Computed values

- Ge3Si (P-6m2), uniaxially strained by -2% along [0001]: LDA computed band gap 0.0 eV
- CaNb2O6 (P42/mnm), (001)-plane biaxial strain: -3.6%: PBEsol computed band gap 2.3 eV